DFT results

crystal  space group  method  density of states within about 0.2 eV of the Fermi level [states/eV per atom]
intermetallic MgRhZn  Pm, No. 6  HSE  0.251
In<sub>4</sub>NAs<sub>2</sub>P  R3m, No. 160  AM05  0.104